Computed values

[r²SCAN] orthorhombic WCrFe (space group Imma, orthorhombic): elastic modulus c44 = 138 GPa, elastic modulus c55 = 120 GPa, elastic modulus c66 = 87.4 GPa